{"compound": "cubic TaC", "space_group": "Fm-3m", "system": "Mo_i defect", "method": "RPBE on r2SCAN geometries", "remark": "not checked against measurements", "solution energy of Mo relative to bulk Mo [eV]": 10.39}
{"compound": "solid Nb(C9H20N3)(NMe2)4 (C9H20N3 has SMILES CCN=C([N-]C(C)(C)C)N(C)C)", "system": "molecular crystal, space group P21/c, 4 formula units per primitive cell, hypothetical packing copied from the Ta analogue", "method": "PBE0-D4//rev-vdW-DF2", "remark": "the same calculation in rev-vdW-DF2 missed its lab check on differences between like compounds", "ΔE_sub (static, no vibrations) [kJ/mol]": 98.6, "enthalpy of sublimation at 298 K [kJ/mol]": 96.0, "D4 term of the sublimation energy excluding zero-point and thermal effects [kJ/mol]": 116.7}
{"compound": "H-elimination step cyclo[CCCH2CH2CHCHCH2CH2]* → cyclo[CCCH2CH2CHCHCH2CH]* + H* on an Ru(0001) slab", "method": "rev-vdW-DF2", "remark": "this method missed its lab check", "activation energy from the adsorbed reactant [eV]": 0.29}
{"compound": "gaseous Te(SiMe3)F", "system": "name: fluoro(trimethylsilyl)tellurium", "method": "PBE0-D3(BJ)//ωB97X-D3(BJ)", "remark": "not checked against measurements", "vertical ionization potential [eV]": 8.15, "adiabatic ionization energy [eV]": 7.90, "vertical EA [eV]": 0.58, "AEA (anion rearranges) [eV]": 1.88, "VDE of the rearranged anion [eV]": 3.27}
{"compound": "4H-SiC(11-20) that is otherwise covered with H", "system": "reaction SiHCl(g) → SiHCl* (addition to dangling bonds; one Si atom bonds to the bare site) at a bare Si atom, neighbouring C site occupied by H, cell area 1.07 nm²", "method": "r2SCAN+rVV10", "zero-point energy correction to the reaction energy from the separated reactants to the product [eV]": 0.09}
{"compound": "Si in place of Zr at the 180° domain wall on (100) in polar orthorhombic (Pca21) ZrO2", "system": "with the tetragonal pattern kept and the polar layers in register, charge 0, defect at (0, 0, 0) of the non-polar parent's cell, one defect per 51 Å² of wall", "method": "HSE06 on r2SCAN+rVV10 geometries", "remark": "not checked against measurements; the defect partly reverses its neighbours; the two domains differ here, though by symmetry they shouldn't; the wall slides freely from some places; the fixed cell favours places midway through a step", "trapping energy of the defect at the domain wall, positive if attractive [eV]": 0.262}
{"compound": "the reaction COH* → OH* + C* on Ni-terminated δ-Ni2Si(100) (axes b < a < c)", "method": "rev-vdW-DF2", "remark": "this method missed its lab check", "activation energy from the adsorbed reactant [eV]": 1.09}
{"compound": "CoCl2(10-14) plus one CoCl2 unit", "system": "added Co atom (originally bonded to 4 Cl) carrying 1 TMEDA (TMEDA = tetramethylethylenediamine), in-plane supercell area: 1.49 nm2", "method": "r2SCAN+rVV10", "Bader atomic charge of Co [e]": 1.19, "sum of the Bader charges of the ligands [e]": 0.22, "Co atom outward displacement [angstrom]": 1.03, "smallest bond length linking the cobalt atom to the surface [angstrom]": 2.27, "number of remaining Co–surface bonds": 3}
{"compound": "gaseous AlH3(NCMe)", "system": "name: (acetonitrile)trihydridoaluminium", "method": "ωB97M-V//ωB97X-D3(BJ)", "N 2p character of the added electron's orbital in the geometry-optimised anion [%]": 36, "C 2p character of the added electron's orbital in the geometry-optimised anion [%]": 35, "C 2s character of the added electron's orbital in the geometry-optimised anion [%]": 11, "H 1s character of the added electron's orbital in the geometry-optimised anion [%]": 8, "excess-electron orbital weight outside the occupied free-atom shells (relaxed anion) [%]": 9, "rms radius of the added electron's orbital at the anion equilibrium geometry [angstrom]": 1.8}
{"compound": "the aqueous cleavage of the Zr-O bond of Zr(OH)3-OSi(OH)3 (a cluster model of a silicate of Zr) by water", "system": "3 further explicit waters, in pure water, hydrolysis", "method": "ωB97M-V/SMD//B3LYP-D4", "remark": "this method missed its lab check; the metal has fewer neighbors than in many solids, so may react far more easily than its film; the metal may hold too few waters; ωB97M-V's barriers on metals are below measured ones; forms with a further bridge, which can be much lower, were left out", "effective activation Gibbs energy at 25 °C (maximum rise above the lowest preceding minimum, reactants included) [kJ/mol]": 54.6, "log10 of the per-bond transition state theory rate in s⁻¹ at 25 °C in pure H2O": 3.2}
{"compound": "bond scission of adsorbed SiH(CH3)3 that gives Si(CH3)3* and H* on molybdenum (110)", "method": "rev-vdW-DF2", "remark": "not checked against measurements", "ΔE of reaction with adsorbates at infinite separation [eV]": -1.48}
{"compound": "gaseous TiO⁻", "system": "anion of: titanium monoxide", "method": "ωB97M-V//ωB97X-D3(BJ)", "multiplicity of the most stable spin state": 2}
{"compound": "F⁻-induced Ge-Ge bond breaking in GeH2F-GeH3 (a germanium cluster model) in water", "system": "direct reaction in 1 M etchant without forming an adduct, 3 extra explicit solvent waters", "method": "ωB97M-V/SMD//B3LYP-D4", "remark": "this method missed its lab check", "reactant complex (RC) electronic energy relative to infinitely separated reactants [kJ/mol]": -27.0, "electronic energy of the first transition state relative to the separated reactants (Ge-F forms, Ge-O forms and Ge-Ge breaks) [kJ/mol]": 70.2, "ΔEel(INT, bond cleaved, new group on the central atom) vs. separated reactants [kJ/mol]": 47.4, "electronic energy ΔE of the second TS (transfer of H) measured from the separated reactants [kJ/mol]": 65.8, "E_elec(PC) rel. to isolated reactants [kJ/mol]": -49.9}
{"compound": "gas-phase reaction Al(CH3)3 + cyclo[OSiH2OSiH2] → Al(OSiH2OSiH2CH3)(CH3)2", "system": "second reactant: a molecular model of a siloxane ring of two Si; surface modeled: silica", "method": "r2SCAN-D4//ωB97X-D3(BJ)", "remark": "not checked against measurements", "Δ‡H at 298 K (singlet PES, referenced to separated reactants) [kJ/mol]": -64.9}
{"compound": "Zn–Hg pair (neutral atoms, isolated)", "system": "lowest electronic state found, head-on collision, vs. center-of-mass energy", "method": "scalar-relativistic PBE0", "remark": "not checked against measurements", "classical turning point at 1000 eV [angstrom]": 0.671, "classical turning point at 3000 eV [angstrom]": 0.495}
{"compound": "β-Si3N4(0001) with 6.0 NH2 and 6.0 NH per nm²", "system": "band of the antisymmetric C-H stretch of CH3 bonded to N (the higher in wavenumber of 2 such; 3 modes per cell) at the reacting site after the step N-H* + SiMe2(NMe2)2 → N-SiMe(NMe2)2* + CH4, 1.5 nm² cell", "method": "rev-vdW-DF2", "remark": "the product may have lower forms", "⟨d⟩ of the stretching bonds [angstrom]": 1.101}
{"compound": "clean TiN(100) surface", "system": "reaction Ru(dmbd)(CO)3 → Ru(dmbd)(CO)2* + CO* (Ru(dmbd)(CO)3 = tricarbonyl(2,3-dimethylbutadiene)ruthenium) at a full inhibitor layer of pyridine (bound by pyridine → C5H4N* + ½ H2; 4.5 per nm²), less one molecule per cell,, 1.78 nm² slab cell, gas phase at 10 Pa", "method": "transition-state theory on optB88-vdW//r2SCAN+rVV10", "remark": "not checked against measurements; its electronic state is in doubt; with estimated vibrations", "Arrhenius activation energy of the surface reaction starting from the adsorbed state at 250 °C [eV]": 1.39, "log10 of the surface reaction rate constant relative to the adsorbed state, k in s⁻¹, T = 250 °C": -1.5, "log10 of the gross forward rate per site in s⁻¹ at 250 °C, not corrected for the reverse reaction": -10.9}
{"compound": "SiF(OSiH3)3 + H2O → HF + Si(OH)(OSiH3)3 (in water)", "system": "solutes in molecular (undissociated) form, 1 M in pure water, implicit solvation only", "method": "DLPNO-CCSD(T)/CBS//B3LYP-D4 plus ωB97M-V/SMD solvation", "remark": "checked against only a few measurements; the continuum hydrates HF too weakly", "ΔrG(25 °C) [kJ/mol]": 33.7}
{"compound": "gaseous MoCpCl(CO)2", "system": "name: dicarbonylchloro(cyclopentadienyl)molybdenum", "method": "PBE0-D3(BJ)//ωB97X-D3(BJ)", "remark": "not checked against measurements; a ground state's spin is unsure", "vertical ionization potential [eV]": 7.43, "adiabatic ionization energy [eV]": 7.11, "vertical EA [eV]": 1.89, "electron affinity (adiabatic) [eV]": 2.20}
{"compound": "gaseous MoH2Cl2", "system": "name: dichlorodihydridomolybdenum", "method": "binary-encounter-Bethe (BEB) theory on Hartree-Fock orbitals with an ωB97M-V threshold", "remark": "not checked against measurements; Hartree-Fock's electronic state may differ from DFT's", "total ionization cross section at an incident electron energy of 70 eV [Å²]": 11.1, "total ionization cross section at an incident electron energy of 100 eV [Å²]": 10.8, "total ionization cross section at an incident electron energy of 200 eV [Å²]": 8.49, "total ionization cross section at an incident electron energy of 500 eV [Å²]": 4.95, "total ionization cross section at an incident electron energy of 1000 eV [Å²]": 2.99}
{"compound": "gaseous SiPh(OMe)2", "system": "name: dimethoxo(phenyl)silicon", "method": "ωB97X-D3(BJ)", "silicon–carbon distance (centre to ligand) [angstrom]": 1.861, "silicon–oxygen distance (centre to ligand) [angstrom]": 1.650, "C-Si-O bond angle [degrees]": 106, "O-Si-O bond angle [degrees]": 114}
{"compound": "clean GaAs(110) surface", "system": "C atom (in C2H6In; bonded to 3 H and In; one of 2 alike) of reacted InMe3 (split into C2H6In (on As) and CH3 (on Ga)), adsorbate coverage of 0.74 per nm²", "method": "r2SCAN ΔSCF on r2SCAN+rVV10 geometries", "remark": "not checked against measurements; other products may be lower", "C 1s binding energy shift with respect to C bound to 3 H and one In in gaseous trimethylindium [eV]": -0.77, "initial-state part of the C 1s shift (relative to C bonded to 3 H and In in gaseous InMe3) [eV]": 1.11, "final-state (screening) part of the C 1s shift (relative to C bonded to 3 H and In in gaseous InMe3) [eV]": -1.88}
{"compound": "bare NiSi (010) substrate (Pnma axes, b < a, c)", "system": "surface Ni atom (bonded to 4 Si, and to Si of the adsorbate; level with the adsorbate-free surface's top heavy atom) beside reacted Si2H6 (split into H4Si2 (on Ni) and 2 × H (on Si)), adsorbate coverage of 0.89 per nm²", "method": "r2SCAN ΔSCF on r2SCAN+rVV10 geometries", "remark": "its lab check passed, but had no case like this; the thin slab distorts; the surface is metastable, as it has a lower form; other products may be lower", "Ni 2p3/2 binding energy shift relative to the substrate peak [eV]": -0.39, "Ni 2p3/2 core-level shift excluding final-state screening, relative to the same line of the substrate [eV]": -0.30, "relaxation contribution to the Ni 2p3/2 chemical shift with respect to the substrate peak [eV]": -0.09}
{"compound": "clean W(110)", "system": "reaction Hf(NMe2)4 → C8H23HfN4* + H* (by C-H scission; Hf(NMe2)4 = tetrakis(dimethylamido)hafnium) at a full inhibitor layer of isopropanol (bound by iPrOH → C3H7O* + ½ H2; 4.0 per nm²), 1.48 nm² slab cell, gas phase at 10 Pa", "method": "transition-state theory on rev-vdW-DF2//r2SCAN+rVV10", "remark": "not checked against measurements; other bonds change too; with estimated vibrations", "log10(k_rev/s⁻¹) at 250 °C": 0.8}
{"compound": "interstitial N inside the layer of free-standing monolayer MoSi2N4", "method": "dielectric-dependent range-separated hybrid r2SCAN", "maximum stable defect charge q_max [e]": 1, "q_min (stable charge states) [e]": -1}
{"compound": "low-density amorphous InGaZnO4 (5.53 g/cm³)", "system": "O atom (bonded to 1 Ga and 2 Zn; 2.91 Å from the defect) at an O vacancy holding two H (charge 0; as two H on metals; the missing O was bonded to 2 In and 1 Zn; nearest metals In at 2.0 Å, Zn at 2.1 Å, In at 2.1 Å, Zn at 3.6 Å and Zn at 3.6 Å)", "method": "DFT-r2SCAN", "remark": "not checked against measurements; a learned potential made the glass; with the core hole its sign may differ", "initial-state ΔBE(O 1s) vs. the O mean in the defect-free film [eV]": -0.03, "O 1s binding energy shift in the initial-state approximation, relative to the same atom without the defect [eV]": 0.00}
{"compound": "Si(001)-(2×1) with no spectator adsorbates around the reaction site", "system": "reaction SiH2CH3* → SiH2* + CH3* (decomposition of an adsorbed fragment; the group's CH3 moves to a surface Si atom that is bonded to its site, and its Si atom bonds to a surface Si atom that is bonded to its site) at neighbouring atoms of two dimers in one row (Si-SiH2CH3 and Si-H), 2.36 nm² simulation cell", "method": "HSE06-D3(BJ)//r2SCAN+rVV10", "remark": "not checked against measurements; a bare dimer is flat rather than buckled in some state", "energy change of the reaction [eV]": -0.20, "energy of reaction to the product, lowest-energy site found [eV]": -0.85}
{"compound": "R-type MoSe2 homobilayer with AbA BcB stacking", "system": "stacking listed bottom to top, anions in uppercase, symmetric dual-gate doping, electronic temperature 300 K, fixed atomic positions", "method": "DFT (LDA)", "remark": "not checked against measurements", "fractional carrier population of layer 1 from the bottom at an n-type doping of 0.3×10¹³ cm⁻²": 0.59, "fractional carrier population of layer 2 from the bottom at an n-type doping of 0.3×10¹³ cm⁻²": 0.41, "fractional carrier population of layer 1 from the bottom at an n-type doping of 1×10¹³ cm⁻²": 0.58, "fractional carrier population of layer 2 from the bottom at an n-type doping of 1×10¹³ cm⁻²": 0.42, "fractional carrier population of layer 1 from the bottom at an n-type doping of 3×10¹³ cm⁻²": 0.57, "fractional carrier population of layer 2 from the bottom at an n-type doping of 3×10¹³ cm⁻²": 0.43}
{"compound": "amorphous In-Ga-Zn oxide (In:Ga:Zn = 5:1:3)", "system": "Ga atom (neighbours O at 1.83, 1.83, 1.84 and 1.86 Å; nearest metal Zn at 3.20 Å), defect-free, quenched sample 2", "method": "DFT-r2SCAN", "remark": "not checked against measurements; a learned potential made the glass", "initial-state ΔBE(Ga 1s) vs. the Ga mean in the defect-free film [eV]": -0.54}
{"compound": "elementary step SiN(CH3)2* → N(CH3)2* + Si* on the Si-terminated (10-12) surface of NbSi2", "method": "optB88-vdW//rev-vdW-DF2", "remark": "the same calculation in rev-vdW-DF2 missed its lab check; a lower path, on which other bonds change too, may exist", "activation energy from the adsorbed reactant [eV]": 0.82}
{"compound": "O2 as a molecular interstitial in an amorphous In2O3 matrix", "system": "next to a cavity, relaxed structure at charge 0: triplet-state O2, first O not metal-bound, second O bound to In at 2.62 Å, EF = EC, O2 gas reference", "method": "HSE06 (relaxed in HSE06)", "remark": "a learned potential made the glass; not checked against measurements, and a related check on crystals missed; without dispersion; one site in one model", "formation energy at charge 0 [eV]": 1.39, "formation energy at charge -1 [eV]": 1.31, "formation energy at charge -2 [eV]": 0.77}
{"compound": "individual S atom on the (111) surface of Ni", "method": "RPBE", "shortest interatomic distance to Ni at the top of the lowest hopping barrier [angstrom]": 2.11, "hTS of the easiest hop (zero at the clean surface's outermost atom) [angstrom]": 1.58, "Bader charge at the saddle point of the lowest-barrier hop [e]": -0.51, "abs(ms) of the adatom from Hirshfeld partitioning, saddle point of the lowest-barrier hop [μ_B]": 0.09}